low-density a-InGaZnO4 (ρ = 5.53 g/cm³), O atom (of a hydroxyl; neighbours Zn at 1.87 Å (which has 4 O), Zn at 1.93 Å (4 O); H at 0.989 Å; 0.99 Å from the defect) at interstitial H (charge +1; as a hydroxyl; nearest metals Zn at 2.4 Å, Zn at 2.5 Å, Zn at 2.7 Å, In at 3.1 Å and Ga at 3.4 Å), broadening = 1 eV, energy calibrated to expt. ZnO peak
functional: r2SCAN with half a core hole
remark: not checked against measurements; a learned potential made the glass; includes a lasting rearrangement of the glass
O K-edge absorption intensity at the top of peak 1 of 2 (as a cross section): 0.65 Mb
O K-edge XAS intensity at the top of peak 2 of 2 (as a cross section): 1.32 Mb

hydroxylated (101) face of α-cristobalite (SiO2) bearing 4.9 Q³ silanols per nm², etch step (*O)HfF3 + HF(g) + H2O(g) → *OH + HfF4(g) + H2O(g) (HF breaking the last Hf-O back bond, with H2O as the proton's relay; once the site has reacted with 2 HF; Hf in place of the reacting Si atom; the site also has a dative bond to *OH), 1.63 nm² surface cell
functional: r2SCAN+rVV10
remark: this method missed its lab check on barriers; a barrierless path may exist; a higher saddle may lie on the way; the reference surface relaxed to a lower form; the saddle covers only a later part of the step
forward barrier from the starting geometry of the path: 0.50 eV
TS energy relative to isolated reactants: -1.10 eV
overall E_a (max. rise from any state to a later one, incl. desorption): 2.55 eV